Simulation summary

Formula & Symmetry & Case & Theory & Surface energy γ [J m-2] \\
\hline
(11-20)-oriented Hg$_4$ZnTe$_5$ surface & #160 & 9.1 Å thick film & DFT-r2SCAN & 0.1 \\